compound; system; functional; ²⁷Al quadrupolar coupling constant [MHz]; Voronoi atomic spin population ρ [electrons]
sapphire (alumina); Zr-Mg pair (Zr(Al)–Mg(Al)), charge +1, spin 1/2, about C1 symmetry, nucleus: Al with 6 O at 1.85 to 1.96 Å, 1.94 Å from the atom with the most spin; r2SCAN on HSE06 geometries; 3.48; -0.004